1. Cl/Si(001)-(2×1), Cl-covered everywhere but the reaction site, reaction SiH3CH3(g) → SiH2CH3* + H* (dissociative adsorption) at the two atoms of one dimer (bare Si and bare Si), 2.36 nm² cell: transition-state theory on RPBE//r2SCAN+rVV10 (remark: r2SCAN+rVV10 missed its lab check on barriers) log10 of the number of barrier crossings per second per free site from the gas at 1 Torr, 400 °C -0.2, log10 of the number of barrier crossings per second per free site from the gas at 1 Torr, 600 °C 0.3, log10 of the number of barrier crossings per second per free site from the gas at 1 Torr, 800 °C 0.7, log10 of the number of barrier crossings per second per free site from the gas at 1 Torr, 1000 °C 0.9
2. hydroxylated α-cristobalite SiO2(101) with 4.9 single silanols per nm², reaction O-SiMe3* + OH → O-SiMe2(OH)* + Me (ligand's substitution by a radical; following O-H* + SiMe3(NMe2) → O-SiMe3* + HNMe2; the grafted Si is bonded to one O of the surface), 1.63 nm² cell: transition-state theory on ωB97M-V//r2SCAN+rVV10 with a CCSD(T) cluster correction (remark: not checked against measurements; a barrierless path may exist; other bonds change too) log10 of the number of barrier crossings per second per free site from the gas at 1 Torr, 100 °C -1.2, log10 of the number of barrier crossings per second per free site from the gas at 1 Torr, 200 °C -0.4, log10 of the number of barrier crossings per second per free site from the gas at 1 Torr, 300 °C 0.1, log10 of the number of barrier crossings per second per free site from the gas at 1 Torr, 400 °C 0.5